compound & symmetry & method & result \\
\hline
In2H2O2SeS & Pm & MACE-MPA-0 (machine-learned potential) & shear modulus (VRH average) 10.91 GPa; E_Hill 29.95 GPa; highest Γ-point phonon frequency of the simulation cell 3415 cm-1; E_mix (ref. InHOSe and InHOS, both P21/m) 7.322 meV atom⁻¹; polycrystalline Poisson's ratio ν (Hill average) 0.373; longitudinal acoustic velocity (polycrystalline average) 3.434 km s⁻¹ \\
GaAlPN & P3m1 & PET-OMat-S (machine-learned potential) & shear modulus (VRH average) 52.71 GPa; E_Hill 134.2 GPa; elastic stiffness constant C11 163.8 GPa; elastic stiffness constant C12 54.74 GPa; elastic stiffness constant C13 56.04 GPa; elastic stiffness constant C33 238.8 GPa \\
Pb2GeSi5 & P3m1 & PET-OMat-S (machine-learned potential) & shear modulus (VRH average) 31.08 GPa; E_Hill 78.50 GPa; elastic stiffness constant C11 95.60 GPa; elastic stiffness constant C12 35.43 GPa; elastic stiffness constant C13 29.88 GPa; elastic stiffness constant C33 116.2 GPa \\
LuMn2O6 & P-31m & SevenNet-0 (machine-learned potential) & shear modulus (VRH average) 63.51 GPa; E_Hill 166.3 GPa; elastic stiffness constant C11 254.2 GPa; elastic stiffness constant C12 114.7 GPa; elastic stiffness constant C13 103.9 GPa; elastic stiffness constant C33 177.4 GPa \\
HfSnS2Se2 & Cm & HSE06+D3(BJ) & shear modulus (VRH average) 24.95 GPa; E_Hill 62.20 GPa; polycrystalline Poisson's ratio ν (Hill average) 0.246 \\
CuAgB2Se4 & P-1 & PET-OMat-S (machine-learned potential) & shear modulus (VRH average) 16.21 GPa; E_Hill 40.83 GPa; highest Γ-point phonon frequency of the simulation cell 966.1 cm-1; polycrystalline Poisson's ratio ν (Hill average) 0.260; longitudinal acoustic velocity (polycrystalline average) 3.105 km s⁻¹; S-wave velocity of the polycrystalline material 1.769 km s⁻¹ \\
TiNiSi4 & P4/mmm & SevenNet-0 (machine-learned potential) & shear modulus (VRH average) 36.15 GPa; E_Hill 99.60 GPa; elastic stiffness constant C11 161.8 GPa; elastic stiffness constant C12 109.4 GPa; elastic stiffness constant C13 117.6 GPa; elastic stiffness constant C33 229.4 GPa \\
LuAlO3 (lutetium orthoaluminate) & P2_1/m & r2SCAN meta-GGA & shear modulus (VRH average) 72.03 GPa; E_Hill 187.6 GPa; polycrystalline Poisson's ratio ν (Hill average) 0.302; longitudinal acoustic velocity (polycrystalline average) 6.296 km s⁻¹; S-wave velocity of the polycrystalline material 3.353 km s⁻¹ \\
NbCoSn half-Heusler & - & DFT (PBEsol) & shear modulus (VRH average) 84.12 GPa; E_Hill 217.2 GPa; elastic stiffness constant C11 318.4 GPa; elastic stiffness constant C12 100.3 GPa; elastic stiffness constant C44 70.64 GPa \\
Ca3Zn & P-6m2 & MACE-MPA-0 (machine-learned potential) & shear modulus (VRH average) 7.08 GPa; E_Hill 18.94 GPa; elastic stiffness constant C11 26.70 GPa; elastic stiffness constant C12 18.85 GPa; elastic stiffness constant C13 11.84 GPa; elastic stiffness constant C33 37.23 GPa \\
Zr2AuCu & Cmmm & PET-OMat-S (machine-learned potential) & shear modulus (VRH average) 36.11 GPa; E_Hill 98.25 GPa; polycrystalline Poisson's ratio ν (Hill average) 0.360; longitudinal acoustic velocity (polycrystalline average) 4.107 km s⁻¹; S-wave velocity of the polycrystalline material 1.919 km s⁻¹; elastic Debye temperature θD 242.1 K \\
Ti3Zn2Ga & P4/mmm & PET-OMat-S (machine-learned potential) & shear modulus (VRH average) 44.76 GPa; E_Hill 117.9 GPa; elastic stiffness constant C11 133.2 GPa; elastic stiffness constant C12 90.88 GPa; elastic stiffness constant C13 94.56 GPa; elastic stiffness constant C33 137.3 GPa \\
V4SiSnC2 & P-6m2 & PET-MAD-S 1.6 (machine-learned potential) & shear modulus (VRH average) 90.57 GPa; E_Hill 231.1 GPa; elastic stiffness constant C11 280.9 GPa; elastic stiffness constant C12 102.4 GPa; elastic stiffness constant C13 138.2 GPa; elastic stiffness constant C33 229.0 GPa \\
GaAl2As2Sb & P3m1 & PET-MAD-S 1.6 (machine-learned potential) & shear modulus (VRH average) 35.04 GPa; E_Hill 87.95 GPa; elastic stiffness constant C11 110.0 GPa; elastic stiffness constant C12 35.92 GPa; elastic stiffness constant C13 30.54 GPa; elastic stiffness constant C33 124.7 GPa \\
BaSrPtCl & P2_1/m & MACE-MPA-0 (machine-learned potential) & shear modulus (VRH average) 11.07 GPa; E_Hill 28.85 GPa; polycrystalline Poisson's ratio ν (Hill average) 0.302; longitudinal acoustic velocity (polycrystalline average) 2.554 km s⁻¹; S-wave velocity of the polycrystalline material 1.359 km s⁻¹; elastic Debye temperature θD 143.1 K \\
Sr2Mn2OSe2F2 & I4/mmm & DFT (PBEsol) & shear modulus (VRH average) 36.39 GPa; E_Hill 92.62 GPa; maximum local spin moment 3.803 Bohr magnetons; polycrystalline Poisson's ratio ν (Hill average) 0.272; longitudinal acoustic velocity (polycrystalline average) 4.673 km s⁻¹ \\
TaRhCu2 & I4/mmm & PET-MAD-S 1.6 (machine-learned potential) & shear modulus (VRH average) 69.69 GPa; E_Hill 187.0 GPa; elastic stiffness constant C11 277.4 GPa; elastic stiffness constant C12 219.4 GPa; elastic stiffness constant C13 143.7 GPa; elastic stiffness constant C33 238.3 GPa \\
Sc4Pt4Bi3Sb & P-43m & PET-OMAD-S (machine-learned potential) & shear modulus (VRH average) 49.32 GPa; E_Hill 128.2 GPa; highest Γ-point phonon frequency of the simulation cell 232.6 cm-1; E_mix (ref. ScPtSb and ScPtBi, both F-43m) 1.138 meV atom⁻¹; polycrystalline Poisson's ratio ν (Hill average) 0.300; longitudinal acoustic velocity (polycrystalline average) 3.997 km s⁻¹ \\
AlIn2B2As5 & Cm & PET-MAD-S 1.6 (machine-learned potential) & shear modulus (VRH average) 47.23 GPa; E_Hill 118.0 GPa; highest Γ-point phonon frequency of the simulation cell 587.1 cm-1; E_mix (ref. Al3B2As5 and In3B2As5, both Imm2) -0.349 meV atom⁻¹; polycrystalline Poisson's ratio ν (Hill average) 0.249; HV (empirical estimate) 7.132 GPa \\
Ba2AlBiO6 & Fm-3m & MACE-MPA-0+D3(BJ) (machine-learned potential) & shear modulus (VRH average) 75.60 GPa; E_Hill 189.9 GPa; elastic stiffness constant C11 205.6 GPa; elastic stiffness constant C12 92.01 GPa; elastic stiffness constant C44 91.56 GPa; polycrystalline Poisson's ratio ν (Hill average) 0.256 \\
LiTiRhSn & F-43m & DFT (PBEsol) & shear modulus (VRH average) 67.18 GPa; E_Hill 173.9 GPa; elastic stiffness constant C11 197.2 GPa; elastic stiffness constant C12 113.1 GPa; elastic stiffness constant C44 91.93 GPa \\
SnSi7C8 & R3m & PET-OMat-S+D3(BJ) (machine-learned potential) & shear modulus (VRH average) 165.5 GPa; E_Hill 389.7 GPa; elastic stiffness constant C11 435.2 GPa; elastic stiffness constant C12 99.40 GPa; elastic stiffness constant C13 57.19 GPa; elastic stiffness constant C33 514.6 GPa \\
CuZr2As3 & P-4m2 & PET-OMat-S (machine-learned potential) & shear modulus (VRH average) 30.95 GPa; E_Hill 84.62 GPa; elastic stiffness constant C11 152.9 GPa; elastic stiffness constant C12 80.60 GPa; elastic stiffness constant C13 90.23 GPa; elastic stiffness constant C33 128.6 GPa \\
RbPbTlBr6 & P312 & DFT (PBEsol) & shear modulus (VRH average) 3.20 GPa; E_Hill 8.67 GPa; elastic stiffness constant C11 20.56 GPa; elastic stiffness constant C12 14.37 GPa; elastic stiffness constant C13 7.65 GPa \\